DFT results

At the HSE06-D3(BJ)//r2SCAN+rVV10 level, the reaction O-[C4H12NSi]* + HfCp(NMe2)3 → O-Hf(C5H5)(NMe2)2* + [C4H12NSi]NMe2 (HfCp(NMe2)3 = (cyclopentadienyl)tris(dimethylamido)hafnium) at a full inhibitor layer of bis(dimethylamino)dimethylsilane (bound by SiMe2(NMe2)2 + H* → SiC4H12N* + C2H7N; 2.1 per nm²), less one molecule per cell, on OH-terminated amorphous SiO₂ (4.1 OH nm⁻²) (1.45 nm² supercell) (remark: not checked against measurements; one patch of a glass that a learned potential made; the reference layer relaxed to a lower form; the slab has a lower form) shows a transition-state level, with the zero of energy at the separated reactants of 1.32 eV, a ΔE‡ (from the adsorbed state) of 2.27 eV, a reaction energy to the adsorbed products, relative to the separated reactants of -0.28 eV and an overall reaction energy, separated reactants to separated products of -0.52 eV. At the PBEsol (partly with r2SCAN force constants) + T-matrix and Boltzmann transport level, Ga-site In (InGa) in beta-Ga₂O₃ in C2/m (octahedral Ga site, neutral charge state, defect concentration 1 × 10²⁰ cm⁻³, directionally averaged) (remark: the same calculation in r2SCAN missed its lab check) shows a lattice thermal conductivity at 300 K with defect scattering from the mass difference only of 16.3 W m⁻¹ K⁻¹ and a LTC at 300 K with the defect modelled solely by changes in interatomic force constants of 16.2 W m⁻¹ K⁻¹.